Formula & Space group & Theory & Remark & Highest optical phonon frequency at Γ [cm-1] \\
\hline
BaCdPt2Ga & I-4m2 & PBEsol & doubtful: it relaxed to a cell whose proportions differ from the given one's by over 8%; without LO-TO splitting & 165 \\